Simulation summary

- TaNbMoMn (P4mm): r²SCAN ΔEf -0.1 eV/atom
- Bi₂Sb₄SeTe₈ (Cm), two-dimensional (2D) nanosheet, 1L: r2SCAN+D3(BJ) ΔEf -0.1 eV/atom
- SnGe₃Si₃C (Pm): SG4 (remark: doubtful: it includes the strain energy of another functional's geometry) ΔEf 0.3 eV/atom
- Sc₆Ir₃RhSn₂ (I4mm): SevenNet-0 (machine-learned potential) ΔEf -0.9 eV/atom
- InAlS3 (Cmc21): rVV10 ΔEf -1.0 eV/atom
- MnGaB (Cmmm): PBEsol ΔEf -0.4 eV/atom
- CaSc₄Zn₅ (P4/mmm): BEEF-vdW (remark: doubtful: it includes the strain energy of another functional's geometry) ΔEf -0.3 eV/atom
- CaHOAt (C2/m): PBEsol ΔEf -1.9 eV/atom
- TaRh2Zn (I4/mmm): PBEsol ΔEf -0.6 eV/atom
- IrAsTe (Pmn2₁): PBEsol ΔEf -0.4 eV/atom
- Zn₁₀STe₉ (Cm): r²SCAN ΔEf -0.6 eV/atom
- Co₃PtNi₃ (P6₃/m): r2SCAN+rVV10 (remark: doubtful: it includes the strain energy of another functional's geometry) ΔEf 0.0 eV/atom
- Hf₂PtAu (P2₁/m): r2SCAN+SOC (remark: doubtful: it includes the strain energy of another functional's geometry) ΔEf -0.9 eV/atom
- Ra₂IBr₇ (P1): PET-MAD-S 1.6 (machine-learned potential) ΔEf -1.6 eV/atom
- CsPb₂Cl₅ (Immm): PET-OMAD-S+D3(BJ) (machine-learned potential) ΔEf -1.5 eV/atom
- Ba₄Zn₂BiSb₃ (Cm): HSE06 ΔEf -1.0 eV/atom
- MgLaNi₂As₂ (P-3m1): r²SCAN ΔEf -0.9 eV/atom
- LuCo₂Ge₂ (I4/mmm): vdW-DF-cx (remark: doubtful: it includes the strain energy of another functional's geometry) ΔEf -0.6 eV/atom
- La5RuSe4 (I4/m): HSE06 (remark: doubtful: it includes the strain energy of another functional's geometry) ΔEf -1.8 eV/atom
- BaLa₂Zn₃ (P4/mmm): optB88-vdW (remark: doubtful: it includes the strain energy of another functional's geometry) ΔEf -0.3 eV/atom
- HfZrAg (P4/nmm): HSE06 (remark: doubtful: it includes the strain energy of another functional's geometry) ΔEf 0.0 eV/atom
- Cs₂PbF₂Cl₂ (I4/mmm): r2SCAN+SOC (remark: doubtful: it includes the strain energy of another functional's geometry) ΔEf -2.3 eV/atom
- HfTiIr₄Zn₂ (I-4m2): PBEsol ΔEf -0.6 eV/atom
- CsAlSe₂ (Ama2): PET-MAD-S 1.6+D3(BJ) (machine-learned potential) ΔEf -1.3 eV/atom
- PdPtIn₂F₁₂ (C2/m): SG4 (remark: doubtful: it includes the strain energy of another functional's geometry) ΔEf -1.7 eV/atom
- La₂Pd₆Al (P-3m1): PBEsol ΔEf -0.8 eV/atom
- Zr₂Te₅S (Pm): HSE06+D3(BJ) (remark: doubtful: it includes the strain energy of another functional's geometry) ΔEf -0.9 eV/atom
- CsRbBr2F2 (I4mm): SevenNet-l3i5+D3(BJ) (machine-learned potential) ΔEf -2.0 eV/atom
- ZrTiZn₄Al₁₀ (P-1): HSE06 ΔEf -0.2 eV/atom
- Ti₂V₂C₃ (C2/m): LDA (remark: doubtful: it includes the strain energy of another functional's geometry) ΔEf -0.8 eV/atom
- Ba₃Fe₂PbO₉ (P-3m1): r²SCAN ΔEf -2.1 eV/atom
- CrSb₃S₈ (R-3m): rev-vdW-DF2 ΔEf -0.4 eV/atom